## neutral Fe atom interacting with a neutral Rh atom in vacuum, lowest electronic state found, classical scattering by the repulsive part of the potential, Rh striking Fe at rest, by laboratory energy
scalar-relativistic r2SCAN results
remark: not checked against measurements
cross-section for nuclear stopping at an energy of 284 eV: 477 eV Å²
cross-section for nuclear stopping at an energy of 853 eV: 929 eV Å²
cross-section for nuclear stopping at an energy of 2843 eV: 1770 eV Å²
cross-section for nuclear stopping at an energy of 8528 eV: 2870 eV Å²

## neutral Sr atom interacting with a neutral Re atom in vacuum, lowest electronic state found, classical scattering by the repulsive part of the potential, Re striking Sr at rest, by laboratory energy
scalar-relativistic r2SCAN results
remark: not checked against measurements
cross-section for nuclear stopping at an energy of 313 eV: 675 eV Å²
cross-section for nuclear stopping at an energy of 938 eV: 1330 eV Å²
cross-section for nuclear stopping at an energy of 3125 eV: 2540 eV Å²
cross-section for nuclear stopping at an energy of 9375 eV: 4210 eV Å²

## an isolated pair of neutral C and Ir atoms, lowest electronic state found, classical scattering by the repulsive part of the potential, Ir striking C at rest, by laboratory energy
scalar-relativistic r2SCAN results
remark: not checked against measurements
cross-section for nuclear stopping at an energy of 1700 eV: 477 eV Å²
cross-section for nuclear stopping at an energy of 5101 eV: 901 eV Å²
cross-section for nuclear stopping at an energy of 17003 eV: 1530 eV Å²
cross-section for nuclear stopping at an energy of 51010 eV: 2150 eV Å²

## neutral Ar atom interacting with a neutral Br atom in vacuum, lowest electronic state found, classical scattering by the repulsive part of the potential, Br striking Ar at rest, by laboratory energy
scalar-relativistic r2SCAN results
remark: not checked against measurements
cross-section for nuclear stopping at an energy of 300 eV: 545 eV Å²
cross-section for nuclear stopping at an energy of 900 eV: 956 eV Å²
cross-section for nuclear stopping at an energy of 3000 eV: 1520 eV Å²
cross-section for nuclear stopping at an energy of 9001 eV: 2200 eV Å²

## neutral Ne atom interacting with a neutral Tl atom in vacuum, lowest electronic state found, classical scattering by the repulsive part of the potential, Ne striking Tl at rest, by laboratory energy
scalar-relativistic r2SCAN results
remark: not checked against measurements
cross-section for nuclear stopping at an energy of 110 eV: 67.7 eV Å²
cross-section for nuclear stopping at an energy of 330 eV: 121 eV Å²
cross-section for nuclear stopping at an energy of 1099 eV: 206 eV Å²
cross-section for nuclear stopping at an energy of 3296 eV: 305 eV Å²

## neutral Li atom interacting with a neutral Ge atom in vacuum, lowest electronic state found, classical scattering by the repulsive part of the potential, Li striking Ge at rest, by laboratory energy
scalar-relativistic r2SCAN results
remark: not checked against measurements
cross-section for nuclear stopping at an energy of 110 eV: 29.1 eV Å²
cross-section for nuclear stopping at an energy of 329 eV: 44.5 eV Å²
cross-section for nuclear stopping at an energy of 1096 eV: 58.4 eV Å²
cross-section for nuclear stopping at an energy of 3287 eV: 66.6 eV Å²

## an isolated pair of neutral S and Ge atoms, lowest electronic state found, classical scattering by the repulsive part of the potential, Ge striking S at rest, by laboratory energy
scalar-relativistic r2SCAN results
remark: not checked against measurements
cross-section for nuclear stopping at an energy of 327 eV: 465 eV Å²
cross-section for nuclear stopping at an energy of 980 eV: 812 eV Å²
cross-section for nuclear stopping at an energy of 3265 eV: 1390 eV Å²
cross-section for nuclear stopping at an energy of 9796 eV: 1980 eV Å²

## neutral K atom interacting with a neutral Zn atom in vacuum, lowest electronic state found, classical scattering by the repulsive part of the potential, K striking Zn at rest, by laboratory energy
scalar-relativistic r2SCAN results
remark: not checked against measurements
cross-section for nuclear stopping at an energy of 160 eV: 258 eV Å²
cross-section for nuclear stopping at an energy of 479 eV: 443 eV Å²
cross-section for nuclear stopping at an energy of 1598 eV: 767 eV Å²
cross-section for nuclear stopping at an energy of 4794 eV: 1130 eV Å²